First-principles data

Within r²SCAN with a full core hole, an O atom (neighbours Zn at 2.02 Å (which has 4 O), Zn at 2.04 Å (4 O), In at 2.13 Å (5 O), In at 2.57 Å (6 O), In at 2.62 Å (5 O); 1.77 Å from the defect) at an O vacancy (charge +2; the missing O was bonded to 3 In and 1 Zn; nearest metals In at 2.0 Å, In at 2.2 Å, In at 2.6 Å, Zn at 2.8 Å and Zn at 2.9 Å) in amorphous In-Zn-O with In:Zn = 1:3 (remark: such values missed their lab check; a learned potential made the glass; includes a lasting rearrangement of the glass) is found to have an O K-edge absorption onset shift relative to the same atom without the defect of -0.75 eV and an O K-edge NEXAFS centroid shift referenced to the same atom without the defect of -0.10 eV.
Within HSE, the complex formed by the hydrogen interstitial and a phosphorus atom occupying a carbon lattice site (H_i–P_C) in 4H-silicon carbide [No. 186] (4H polytype, charge +1, spin 1/2, on the hexagonal site of C, about Cs symmetry, nucleus: Si with 3 C at 1.85 to 1.86 Å and 1 P at 2.18 Å, 3.88 Å from the atom with the most spin) (remark: this charge is never the stable one) is found to have a ∫(ρ↑ − ρ↓) dV over the atom's Voronoi cell of 0.100 electrons, an atomic s spin population ρs (PAW sphere) of 0.009 electrons, a p-projected spin magnetization within the atom's PAW sphere of 0.050 electrons and a d-orbital spin population in the atom's PAW sphere of 0.006 electrons.
a Ga vacancy near the interface of amorphous SiO2 on amorphous InGaZnO4 (model 2) (2.4 angstroms inside the InGaZnO4 (amorphous) from interface 1) was studied in HISS (remark: one site in one model; shallow levels aren't counted; the defect moves or rebonds away from this site; includes a wider rearrangement of the stack), where its equilibrium trap charge state with EF at Ev of a-InGaZnO4 equals 1 e and its q at EF = E_CBM of amorphous InGaZnO4 equals -3 e.
Within B2GP-PLYP-D3(BJ)//ωB97X-D3(BJ), gaseous V(SH)3 (name: tris(sulfanyl)vanadium) (remark: not checked against measurements; spin-contaminated) is found to have an adiabatic ionisation energy of 8.07 eV.
the gas-phase silylation Ni(CH2CHCH2)2 + SiH4 → Ni(CH2CHCH2)(SiH3) + CH3CHCH2 was studied in ωB97X-D3(BJ), where its d(Ni–Si) of the new bond in the first product equals 2.24 Å, its Ni–Si Mayer bond order in the first product (new bond) equals 0.82, its Hirshfeld atomic charge of nickel in product 1 equals 0.12 e, its H-C distance (new bond, second product) equals 1.10 Å and its Mayer bond order of the second product's new hydrogen–carbon bond equals 0.96.
The ledge along [011] on the (100) surface terminated by the Al layer of nickel monoaluminide [No. 221] (unreconstructed, one layer high, from the vicinal (2 -1 1) surface with terraces 4.0 Å wide, third lowest-energy edge termination in PBEsol at midway chemical potentials, whose least coordinated atom is Al with 4 neighbours, with 1 more Al atom per period than the crystal and its terraces would have) was studied in GGA-PBEsol, where its drop in ledge energy per repeat length on geometry optimization equals 98 meV, its excess broken bonds over the flat terrace per repeat unit of the step edge (bond length ≤ 2.98 Å) equals 12, its periodicity L along the step direction equals 4.05 Å and its height of the surface step equals 2.86 Å.
A tantalum atom occupying a niobium lattice site (Ta_Nb) in ferroelectric lithium niobate was studied in r²SCAN with HSE06 band edges (remark: the carriers may be the host's own; a charge may not be stable), where its zero-phonon energy for electron capture at a centre of charge +4 equals 3.79 eV and its relaxation energy E_rel (electron capture, initial charge +4) equals 3.11 eV.
the 16-formula-unit anatase TiO2 supercell with 1 Hf substituted for Ti (at equilibrium lattice parameters) was studied in GGA-PBEsol (remark: the same calculation in r2SCAN+rVV10 missed its lab check; these methods wrongly put other TiO2 phases below rutile), where its energy relative to rutile equals -62.1 meV per formula unit.